When CaH2O2Ra2 [I4/mmm] (start: r²SCAN) is calculated with G₀W₀@r²SCAN, the minimum direct band gap Eg (G0W0 on r2SCAN) is 5.20 eV and the r2SCAN-based G0W0 direct–fundamental gap difference is 0.40 eV.
When O4Rb2W [C2/m] is calculated with G₀W₀@r²SCAN, the minimum direct band gap Eg (G0W0 on r2SCAN) is 7.45 eV and the r2SCAN-based G0W0 direct–fundamental gap difference is 0.16 eV.